At the HSE06-D3//r2SCAN+rVV10 level, AlCl3 adsorbed on α-quartz SiO2(0001) with 9.7 geminal silanols per nm² (coverage 0.70 per nm², intact) (remark: the same calculation in r2SCAN+rVV10 missed its lab check) shows an energy of adsorption from half an isolated Al$_{2}$Cl$_{6}$ molecule of -0.97 eV.